First-principles data

Compound	System	Functional	Remark	Result
low-density a-InGaZnO4 model with ρ = 5.53 g·cm⁻³	O atom (bonded to 1 In, 1 Ga and 1 Zn; 1.94 Å from the defect) at interstitial H (charge -1; as a hydroxyl; nearest metals Ga at 2.4 Å, In at 2.8 Å, In at 2.8 Å, Ga at 2.9 Å and Zn at 2.9 Å)	r2SCAN	not checked against measurements; a learned potential made the glass; it may ionize in a larger cell; metals trap two of the electrons, and in HSE06 such forms are almost never as stable as charge +1; includes a lasting rearrangement of the glass; without the cell's charged background, about 0.2 eV higher per unit of positive charge; with the core hole its sign may differ	O 1s binding energy shift without final-state effects, relative to the O average in the defect-free film 0.40 eV; initial-state O 1s core-level binding energy shift relative to the same atom in the defect-free structure 0.15 eV
3-hexyne adsorbed on bare TiN(100)	associative (non-dissociative) adsorption at 0.86 nm⁻²	r²SCAN+rVV10	a bond of the surface opens	substrate deformation energy E_def,sub 1.65 eV; E(adsorbate in adsorbed geometry) − E(relaxed free adsorbate) 1.67 eV; interaction energy (E_int) of the distorted fragments, adsorbate and surface -4.38 eV; E_ads,nl (nonlocal dispersion part of the adsorption energy) -0.47 eV